Calculated properties

Ge2 Sb1 Se6 Y1 (space group R3) / rev-vdW-DF2 / mean atomic volume 27.2 A^3/atom
Bi2 Sr1 Te4 (space group R3̄m) / HSE06 / computed band gap 1.31 eV